Formula; Space group; System; Method; Result
Be11CP6; P1; -; r2SCAN+rVV10; formation energy per atom -0.26 eV/atom
BaCl2F8; I422; -; G₀W₀@r2SCAN (with r2SCAN's spin-orbit coupling added); "calculated minimum direct band gap (G0W0+SOC) 8.01 eV; calculated E_g,dir − E_g (G0W0+SOC) 0.13 eV"
KNiO3; P63/mmc; -; r2SCAN; mean atomic volume 13.7 Å3/atom
CaAuF7; P-1; neutral F vacancy; r2SCAN; "neutral vacancy formation energy E_f for the highest-electronegativity element 1.51 eV; net magnetic moment of the vacancy supercell relative to the pristine supercell 1 Bohr magnetons"